CoNiAl2, (110) film, about 8 Å thick, with Si for the outermost Al by PBEsol → work function Φ 5.06 eV
PbSnS2 (R-3m), (10-10) surface, 7.3 Å film by MS2 → ionization potential 5.12 eV
AlScN₂ (#156), neutral interstitial oxygen, 36-site supercell, all Δμ = 0 relative to the elemental phases by r2SCAN (remark: doubtful: it includes the strain energy of another functional's geometry) → energy of formation -0.66 eV
SnTiS₂Te₂ (#156), neutral titanium monovacancy, periodic cell with 24 atoms by r2SCAN+D3(BJ) → near-Fermi-level density of states (DOS, window half-width ≈ 0.4 eV) 0.290 states/eV per atom
RuCo2 (P-3m1), (0001) surface, 18.7 Å film by vdW-DF-C09 → near-Fermi-level density of states (DOS, window half-width ≈ 0.2 eV) 1.569 states/eV per atom, degree of spin polarisation around EF -22.23 %, largest local magnetic moment (spin contribution) 1.465 Bohr magnetons
Na3Ag2F5 (Immm) by PBE (remark: without LO-TO splitting) → ω_max(Γ) 325 cm-1
ferroelectric orthorhombic HfO₂(100), 5.2-Å-thick slab by MACE-MPA-0 (machine-learned potential) (remark: doubtful: the cells may differ in a second way, such as a distortion that only some of them made, so their differences needn't come from the stated change) → surface formation energy 0.94 J/m2
ZrHfN₂(101) (#141), 8.1-Å-thick slab by LDA → near-Fermi-level density of states (DOS, window half-width ≈ 0.2 eV) 0.504 states/eV per atom